| compound | space group | theory | average volume per atom [Å^3/atom] |
|---|---|---|---|
| SbB3N4 | Cm | PET-OMat-S (machine-learned potential) | 10.1 |